Within DFT (r2SCAN), Re in solid solution in cubic ZrC (Fm$\bar{3}$m) (chemical potentials bounded by the elemental phases or spontaneous vacancy formation, competing compounds not considered) (remark: this method missed its lab check; this route is in doubt) is found to have an activation energy for Zr-vacancy-mediated diffusion at equilibrium under Zr-rich conditions, referenced to the most stable site of 11.26 eV and an equilibrium activation energy for diffusion by the Zr vacancy mechanism, relative to its most stable site (C-rich limit) of 10.11 eV. ZnEt2 adsorbed on GaAs(110), with one OH on each top Ga and one H on each top As (molecularly adsorbed at 0.74 per nm²) was studied in HSE06-D3//r2SCAN+rVV10 (remark: not checked against measurements; the surface is metastable, as it has a lower form), where its adsorbate binding energy E$_{b}$ (more negative = stronger binding) equals -0.88 eV. Within rev-vdW-DF2, an ordered monolayer of the phosphonic acid C18H39O3P (R-PO(OH)2 → RPO3H* + ½ H2, R = octadecyl) on Pd(111) (clean surface) (molecules packed at 4.36 per nm², 2 to a cell) (remark: this kind of calculation missed its lab check; r2SCAN+rVV10's magnetism here may be an artefact; such changes were mostly too negative; without spin, though the layer may be magnetic) is found to have a ΔΦ of -1.56 eV. The etch reaction CoO(s) + 2 HCl(g) + NH3(g) → CoCl2(NH3)(g) + H2O(g) of bulk CoO (Fm-3m) was studied in rev-vdW-DF2//r2SCAN+rVV10 (remark: only r2SCAN+rVV10 has a lab check's verdict), where its total reaction energy per atom removed equals -0.68 eV. N at the O position (N$_{\mathrm{O}}$) in C-type Y$_{2}$O$_{3}$ (spin magnetic moments of 1 and 2 μB in charge states +4 and +3, respectively, metastable in charge state +3) was studied in DD-r2SCAN (remark: it has rearranged away from the named sites; one charge is never the lowest (negative U); such values missed their lab check), where its ΔE$_{rel}$ at q = +4, initial geometry q = +3 equals 1.09 eV, its Huang–Rhys factor in charge state +4, starting from the geometry of charge state +3 equals 31, its effective phonon energy ħΩ in charge state +4, along the +4/+3 configuration coordinate equals 29 meV, its ΔE$_{rel}$ at q = +3, initial geometry q = +4 equals 1.12 eV, its Huang–Rhys factor in charge state +3, starting from the geometry of charge state +4 equals 31 and its effective phonon energy ħΩ in charge state +3, along the +4/+3 configuration coordinate equals 31 meV. Within optB86b-vdW, polar α-In$_{2}$Se$_{3}$-type monolayer In$_{2}$Te$_{3}$ covered with a monolayer of HfSe$_{2}$ (commensurate 2×2/√3×√3 heterobilayer, twist angle 30°, strain applied to the polar layer, whose dipole points away from HfSe$_{2}$ on its 6-fold coordinated face) (remark: not checked against measurements) is found to have a VB edge position relative to E$_{vac}$ on the upper side of -5.633 eV and a conduction band minimum relative to the top vacuum level of -5.161 eV. Within RPBE ΔSCF on r2SCAN+rVV10 geometries, a surface Mo atom (bonded to O and 10 Mo, and to F of the adsorbate; 1.1 Å below the adsorbate-free surface's top heavy atom) beside intact adsorbed CF2 on Mo(110)-(2×1)-O (θ = 1/2, 3-fold hollow sites) (adsorbed at a surface density of 0.89 × 10¹⁴ per cm²) (remark: its lab check passed, but had no case like this) is found to have a Mo 3d5/2 binding energy (referenced to the Fermi level, calibrated to one measured line) of 228.09 eV and a ΔBE(Mo 3d5/2) vs. the substrate peak of 0.19 eV. a bilayer of GaSe-type GaInS2 (S-Ga-In-S from the bottom) midway between AbbA BaaB and AbbA CbbC stacking (site letters run upward through the stack, cations lowercase and anions uppercase) was studied in HSE06-D3(BJ) on r2SCAN+rVV10 geometries (remark: not checked against measurements; sensitive to the layer spacing, which this method didn't relax), where its energy difference from the AbbA BaaB stacking equals 19.73 meV per unit cell. substitutional Ru (on Si sites) at the Σ9 (221)[1$\bar{1}$0] symmetric tilt grain boundary of cubic fluorite CoSi$_{2}$ (area per solute atom of 1.27 nm²) was studied in DFT (PBEsol) (remark: not checked against measurements; the solute relaxes over 1 Å off that site), where its energy of the solute at its most stable segregation site minus that on a substitutional site in bulk CoSi$_{2}$ equals -1.41 eV. the second intermediate in the aqueous oxidation of the Si-Si bond of Si(SiH3)F2-SiH3 (a cluster model of silicon) by H2O2 (1 further explicit water, etchant at 1 mol/L, multistep oxidation; at this point: adduct) was studied in ωB97M-V/SMD//B3LYP-D4, where its Si-Si Wiberg bond order (bond to the leaving group) equals 0.91, its central Si atomic charge (IAO) equals 1.20 e, its IAO charge on the leaving Si equals 0.29 e and its new-bond Si–O Wiberg index equals 0.50. Within HSE06 on r2SCAN geometries, an extra thallium atom in fluorosilicate glass (SiOF) with F content of 7% (q = +3 e, Fermi level in mid-gap, arithmetic mean over the global-minimum sites of the cells) (remark: not checked against measurements; the glass is a bond-switching model) is found to have a solution energy relative to an isolated Tl atom of 7.33 eV. Within rev-vdW-DF2, the band of the symmetric N-C stretch of CH3 bonded to N (one mode per cell) at the reacting site before the step SiMe3* → SiMe2* + Me* (earlier: SiMe3(NMe2) dissociates at its bond to NMe2) on bare (111)-oriented Ir (1.0 nm² supercell) is found to have an avg. bond length (stretching bonds) of 1.476 angstrom. An In atom (with a share of the trapped electrons; neighbours O at 2.14, 2.24 and 2.30 Å; H at 2.10 Å; nearest metal Ga at 2.62 Å; 1.52 Å from the defect) at an O vacancy holding one H (charge -1; as H on metal; the missing O was bonded to 1 In and 2 Ga; nearest metals In at 1.5 Å, Ga at 2.1 Å, Ga at 2.1 Å, In at 3.2 Å and Ga at 3.4 Å) in amorphous In-Ga oxide (In:Ga = 2:1) was studied in DFT (r2SCAN) (remark: a learned potential made the glass; the structure isn't a minimum in HSE06; it may ionize in a larger cell; metals trap two of the electrons, and in HSE06 such forms are almost never as stable as charge +1), where its s-electron gain inside the atomic sphere vs. the same atom with no defect equals 0.16. An In atom (bonded to 6 O; 3.85 Å from the defect) at an O vacancy with one H 3.3 Å away (charge -1; as H on metal; the missing O was bonded to 3 In; the metals nearest to the vacant site are In at 1.4 Å, In at 1.9 Å, In at 2.3 Å, In at 3.1 Å and In at 3.8 Å) in amorphous In2O3 was studied in HSE06 on r2SCAN geometries (remark: such values missed their lab check, which had only other elements; a learned potential made the glass; metals trap two of the electrons, and in HSE06 such forms are almost never as stable as charge +1), where its C_Q (e²qQ/h) of ¹¹⁵In equals -304 MHz. The reaction B-O + CH3OH → B-OCH3 + H-O of one molecule with one B-O bond in borophosphosilicate glass with three B and two P to 14 Si (modelled as Si28B6P4O75) (at one 1.37 Å bond picked for a low transition state, with the attacked B bonded to 3 O, and the leaving O to 1 B and 1 Si at an angle of 125° to the bond) was studied in PBE0-D3(BJ) on r2SCAN+rVV10 geometries (remark: the same calculation in r2SCAN+rVV10 missed its lab check on reaction energies; the glass is a bond-switching model), where its energy of reaction from the separated gas molecule and glass, negative when energetically favored equals -0.17 eV. Within RPBE ΔSCF on r2SCAN+rVV10 geometries, a Cl atom (bonded to 4 Cu of the surface) of reacted HCl (split into Cl (on Cu) and H (on Cu)) on adsorbate-free Cu (100) facet (adsorbed at a surface density of 0.99 × 10¹⁴ per cm²) (remark: other products may be lower) is found to have a Cl 2p3/2 binding energy (referenced to the Fermi level, calibrated to one measured line) of 198.73 eV.